Calculated properties

Crystal	Symmetry	Case	Theory	Remark	Result
gas-phase reaction Cr(CO)5(PH3) → Cr(CO)5 + PH3	-	-	a collision-limit estimate on ωB97M(2)//PBE0-D3(BJ)	not checked against measurements	log10 of the upper-bound first-order rate constant (s⁻¹) in the high-pressure limit at 200 °C -0.5; log10 of the upper-bound first-order rate constant (s⁻¹) in the high-pressure limit at 300 °C 2.8; log10 of the upper-bound first-order rate constant (s⁻¹) in the high-pressure limit at 400 °C 5.1
gaseous GeH2Me2	-	name: dimethylgermane	ωB97M-V without VV10//ωB97X-D3(BJ)	not checked against measurements	static electronic polarizability (α<sub>xx</sub> + α<sub>yy</sub> + α<sub>zz</sub>)/3 8.81 Å³
the reaction SiH2Cl2* → SiHCl2* + H* on Si-terminated HfSi(210) (axes b < c < a)	-	-	optB88-vdW//rev-vdW-DF2	the same calculation in rev-vdW-DF2 missed its lab check; it probably has a faster way to split	activation energy (E<sub>a</sub>) relative to the adsorbed reactant state 0.22 eV; energy of the activated complex relative to the reactant in the gas phase -1.48 eV
purple plague	Fm-3m	CaF2-type, under uniaxial tensile stress along [110]	DFT-r2SCAN	-	relative change in volume ΔV/V<sub>0</sub> under 1% tensile strain 0.3 %; relative change in volume ΔV/V<sub>0</sub> under 2.5% tensile strain 1.0 %; relative change in volume ΔV/V<sub>0</sub> under 5% tensile strain 2.2 %; relative change in volume ΔV/V<sub>0</sub> under 7.5% tensile strain 3.6 %; relative change in volume ΔV/V<sub>0</sub> under 10% tensile strain 5.2 %; relative change in volume ΔV/V<sub>0</sub> under 12.5% tensile strain 6.8 %